DFT results

crystal & symmetry & case & method & remark & result \\
\hline
zincblende indium(III) arsenide & - & (001) in-plane biaxial strain of -3%, no out-of-plane cell relaxation & DFT-PBEsol & - & energy relative to the unstrained cell 20.93 meV/atom; mean in-plane stress, positive in tension -4.249 GPa \\
tantalum arsenide & I4$_1$md & (110) in-plane biaxial strain of -1.5% & DFT-PBEsol & - & lowest optical phonon at the zone centre (negative if imaginary) 125.2 cm⁻¹ \\
scandium aluminate & R3m & uniaxial strain ∥ [11$\bar{2}$0]: +2%, transverse dimensions constant & rev-vdW-DF2 & doubtful & electron effective mass 1.63 m_e \\
Au$_5$CuSn$_2$ & Pmm2 & - & DFT-PBE & - & density of states within about 0.2 eV of the Fermi level 0.295 states/eV per atom \\